Ag7Cu in P4/mmm, (110) biaxial strain, ε = -1% | r2SCAN | lattice parameter a 2.917 angstrom | c 15.47 angstrom | calculated density 10.33 g/cm^3 | average nearest-neighbor distance 2.784 angstrom | smallest first-neighbour distance of copper 2.648 angstrom | largest Cu–ligand distance in the first coordination shell 2.917 angstrom
Ge2V in P6_222 | r2SCAN | lattice parameter a 4.777 angstrom | c 6.563 angstrom | calculated density 7.536 g/cm^3 | average nearest-neighbor distance 2.584 angstrom | smallest first-neighbour distance of vanadium 2.588 angstrom | largest V–ligand distance in the first coordination shell 2.765 angstrom; vs measured: a = 4.806, c = 6.634 Å (C40 (CrSi2 type), metastable, synthesized at high pressure, X-ray powder diffraction)